Compound	Symmetry	System	Functional	Remark	Result
Y4GaTe3	P2/c	(10-1) surface	r²SCAN	on (10−1), N next to Y, H to Ga and Y	r2SCAN NH$_{3}$* dissociation barrier 0.96 eV; DFT-r2SCAN transition-state energy for bond cleavage in NH$_{3}$ -0.13 eV; E$_{ads}$(dissociated NH$_{3}$, adjacent fragments, r2SCAN) -1.12 eV
tetragonal AlNi$_{14}$Ti(101) slab	P4/mmm, #123	-	r²SCAN	on the TiNi7 side of (101), N next to Ti, H to Ni and Ti	r2SCAN NH$_{3}$* dissociation barrier 0.84 eV; DFT-r2SCAN transition-state energy for bond cleavage in NH$_{3}$ -0.41 eV
ErScBi2	P-3m1	(10-10) surface	r²SCAN	on (10−10), N next to Er and Sc, H to Bi and Sc	r2SCAN NH$_{3}$* dissociation barrier 1.08 eV; DFT-r2SCAN transition-state energy for bond cleavage in NH$_{3}$ -0.22 eV
tetragonal CaGaS$_{4}$Y$_{4}$(310) slab	I4/m, #87	-	r²SCAN	on (310), N next to Y, H to Ga and Y	r2SCAN NH$_{3}$* dissociation barrier 0.82 eV; DFT-r2SCAN transition-state energy for bond cleavage in NH$_{3}$ -0.14 eV